DFT results

Ag1 Cd1 F3 (R3c, rhombohedral) by HSE06 => calculated Eg (direct) 3.13 eV
RbTlWO4 (C2/m) by r²SCAN => calculated Eg (direct) 4.43 eV